First-principles data

A freestanding sheet of ordered HfS₀.₂Se₁.₆Te₀.₂ in No. 8 (1 ML) was studied in rVV10, where its cleavage energy Ecl equals 0.4 J/m². Within r²SCAN, neutral antisite Ta on the Cr sublattice in CrMo₂N₂Ta in No. 99 (pure-element reservoirs, 24-atom supercell) is found to have a defect formation enthalpy ΔHf of -1.4 eV. The neutral Sn vacancy in FeRuSnZr in No. 216 (simulation box of 32 atoms) was studied in LDA, where its total magnetic moment per cell equals 1.942 μ_B and its largest atomic spin magnetic moment equals 0.381 μ_B. Within LDA, a SSb₂Sc₃(112̄0) slab in No. 164 (slab thickness = 7.8 Å) (remark: doubtful: it includes the strain energy of another functional's geometry) is found to have a surface energy γ of 1.2 J/m². The neutral N vacancy in Cr₂NRh in No. 187 (pure-element reservoirs, 36-atom supercell) was studied in MACE-MPA-0 (machine-learned potential), where its defect formation enthalpy ΔHf equals 2.2 eV. Within HSE06, a (100) slab of CuTa₂O₆ (copper(II) tantalate) in No. 44 (slab thickness = 5.7 Å) is found to have an electron affinity of 4.8 eV. ordered Ga₀.₅Al₀.₅Sb₀.₅P₀.₅ in No. 6 was studied in SevenNet-0 (machine-learned potential), where its formation energy equals -0.3 eV atom⁻¹. an AgF₂Ni(112̄0) slab in No. 166 (slab thickness = 8.7 Å) was studied in r²SCAN, where its E_vac − EF equals 3.8 eV. Within r²SCAN, substitutional Mg on the S site (site 1 of 3) in C₃Cu₂S₃ in No. 2 (on 1 of 12 sublattice sites) is found to have a lattice parameter a of 3.881 Å, a lattice constant b of 8.230 Å, a cell length c of 8.379 Å, a mean distance between the dopant and the closest atom of 2.142 Å and a ΔV/V (per-atom volumes) of 0.717 %. Within HSE06, substitutional In on the Ge site in Ag₂GeS₃ in No. 36 (on 1 of 6 sublattice sites) (remark: doubtful: it includes the strain energy of another functional's geometry) is found to have a substitution energy of 0.5 eV. Within r2SCAN+rVV10, neutral antisite Fe on the Nb sublattice in F₆FeNb in No. 225 (pure-element reservoirs, 32-atom supercell) (remark: doubtful: the run may have ended in a false, metastable or unconverged electronic or spin state) is found to have a defect formation enthalpy ΔHf of 1.8 eV. CaF₆GaIn in No. 149 was studied in PBEsol, where its calculated maximum gap around the Fermi energy equals 3.641 eV and its calculated energy gap between occupied and unoccupied states equals 3.641 eV.